F-terminated amorphous HfO₂ (6.7 F nm⁻²), surface Hf atom (bonded to 5 O and F; 4.0 Å below the adsorbate-free surface's top heavy atom) beside reacted SiCl4 (split into Cl3Si (on O) and Cl (on Hf)), coverage 0.84 per nm² | HSE06 ΔSCF on r2SCAN+rVV10 geometries (remark: its lab check passed, but had no case like this; one small patch, and a learned potential made the glass; the surface is metastable, as it has a lower form; other products may be lower; less sure for a transition metal in a compound) | EB(Hf 4f7/2) − EB(substrate Hf 4f7/2) 0.69 eV